Calculations on Ca6S5Se (space group C2/m) with r2SCAN meta-GGA yield a unit-cell parameter a of 7.026 Å, a lattice parameter b of 12.17 Å, a cell parameter along the c axis of 7.025 Å, a density of 2.814 g/cc, a mean nearest-neighbour distance of 2.839 Å and a conventional unit cell angle β of 109.5 degrees.
With HSE06 hybrid DFT, we obtain for HfNb2N (space group P4/nmm) (+3% biaxial strain in the (001) plane, other dimensions held) (remark: without LO-TO splitting) a maximum zone-center phonon frequency (no LO-TO splitting) of 523 1/cm.
With GW (G0W0 from r²SCAN), we obtain for GeSi7 (space group Cm) (-0.8% biaxial strain in the (001) plane) a calculated band gap of 1.10 eV.
With HSE06+BSE, we obtain for NOClF4 (space group I4cm) (at 3 GPa) an exciton binding energy (lowest direct state) of 1.274 eV, an excitation energy of the lowest-lying bright excitonic state of 2.622 eV and an index of refraction at 589 nm (excitons included) of 2.063.
Calculations on Sn2Cd4SeTe5 (space group P3m1) (on the lattice of Sn2Ge4SeTe5) with DFT (PBEsol) yield a lowest Γ-point phonon frequency excluding acoustic modes (imaginary reported as negative) of 28.62 1/cm.
Calculations on Gd2S3-type scandium(III) oxide with TASK yield a calculated minimum direct band gap of 3.511 eV. Experiment gives Sc2O3 (cubic, Ia-3) a band gap of 6.0 eV.
With PET-OMat-S (machine-learned potential), we obtain for CuSe2Y (space group P2/m) a GH of 27.84 GPa, a Hill-averaged Young's modulus of 70.98 GPa, a Poisson's ratio (Voigt–Reuss–Hill average) of 0.275, a polycrystalline longitudinal sound velocity of 4.026 km s⁻¹, a vt (polycrystal) of 2.244 km s⁻¹ and an elastic Debye temperature θD of 260.4 K.
With MACE-MPA-0+D3(BJ) (machine-learned potential), we obtain for Br6K3Sc (space group C2/m) a lowest Γ-point phonon frequency excluding acoustic modes (imaginary reported as negative) of 17.55 1/cm.